An O atom (bonded to 2 In and 1 Ga at 1.83 to 2.18 Å) in amorphous phase of In-Ga-Zn-O with 2:1:1 cation stoichiometry (sample 4, generated by quenching, no defect introduced) was studied in r2SCAN with semicore states (remark: such values missed their lab check; a learned potential made the glass), where its NQCC C_Q for ¹⁷O equals 3.95 MHz.
the conversion of adsorbed CH<sub>2</sub>C(O)O and adsorbed oxygen into adsorbed CHC(O)O and adsorbed OH on Mo(321) was studied in rev-vdW-DF2 (remark: not checked against measurements), where its ΔE<sub>rxn</sub> (species adsorbed separately) equals 0.35 eV.
SiH3N(CH3)2 adsorbed on Si-terminated PtSi(011) (axes b < a < c) was studied in rev-vdW-DF2 (remark: this method missed its lab check on binding energies), where its harmonic-oscillator adsorption free energy at 10 Pa, 200 °C equals 0.03 eV, its harmonic-oscillator adsorption free energy at 10 Pa, 300 °C equals 0.31 eV and its harmonic-oscillator adsorption free energy at 10 Pa, 400 °C equals 0.58 eV.
Within B2GP-PLYP-D3(BJ)//ωB97X-D3(BJ), the gas-phase dissociation MoCp2(OH) → MoCp(OH) + Cp (remark: not checked against measurements) is found to have a bond dissociation energy at 0 K of 3.40 eV.
Within r2SCAN+rVV10, a Ge dangling bond (backed by two Ge and one O) near the interface of GeO2 on Ge(001) (0.9 Å into the Ge from interface 1, total charge 0, reaction: Ge-H + H′2 → Ge-H′ + HH′) (remark: one path at one site in one model; an end point may not be fully relaxed; more than one step, with one saddle converged; the path dips below its end; not checked against measurements) is found to have an E<sub>a</sub>,rev of 2.65 eV.
Within optB88-vdW//rev-vdW-DF2, Si<sub>2</sub>H<sub>6</sub>* → 2 SiH<sub>3</sub>* on Cl-precovered Rh(111) (6.0 Cl/nm²) (A = 1.01 nm²) (remark: the same calculation in rev-vdW-DF2 missed its lab check on clean surfaces' barriers; the path may rise further; only an estimate, as no saddle converged; further bonds break past the saddle) is found to have a transition-state energy referenced to the vapour-phase reactant of -0.43 eV.
A defect pair of a substitutional N impurity at the O site and a substitutional N impurity at the O site in β-Ga<sub>2</sub>O<sub>3</sub> (charge -1, spin 1/2, on the O site with 3 Ga at a mean 1.87 Å and the O site with 3 Ga at a mean 1.87 Å, about C2h symmetry, nucleus: O with 3 Ga at 1.84 to 1.95 Å, 3.15 Å from the atom with the most spin, mean of 2 alike) was studied in DD-PBE0 on HSE06 geometries (remark: this charge is never the stable one), where its isotropic part of the ¹⁷O hyperfine tensor equals -1.66 MHz, its ¹⁷O axial hyperfine parameter b with A∥ = a + 2b equals -1.51 MHz, its ¹⁷O nuclear quadrupole coupling e²Qq/h equals 6.60 MHz and its spin-up minus spin-down electron count in the atom's Voronoi cell equals 0.009 electrons.
A full inhibitor layer of butanethiol (bound by BuSH + OH* → C4H9S* + H2O) on amorphous Ta2O5 with 4.7 OH per nm² (1.27 nm² cell, 3.1 molecules per nm²) was studied in rev-vdW-DF2//r2SCAN+rVV10 (remark: r2SCAN+rVV10 missed its lab check on layers' densities and losses; one patch of a glass that a learned potential made; the full layer is unfavourable at 200 °C and 100 Pa; the slab has a lower form), where its layer-averaged reaction energy per molecule equals -0.04 eV and its reaction energy of re-inserting the least stable molecule into the layer equals -0.16 eV.